First-principles data

According to DFT-r2SCAN, BaPd2Ag10 (Fmmm) has an interband ε2 (3 eV) of 5.9 and an interband ε2 (5 eV) of 4.0.

At the DFT-r2SCAN level, Ni6GaAs (P4/mmm) shows an interband ε2 (3 eV) of 9.5 and an interband ε2 (5 eV) of 8.2.

According to DFT-r2SCAN, ScIr2Al2 (P4/mbm) has a log moment slope with log volume of 0.69 and a hydrostatic bulk modulus of 187 GPa.

According to r²SCAN+rVV10, gamma-In2S3 (P-3m1) has a distance to the next valence band of 0.17 eV.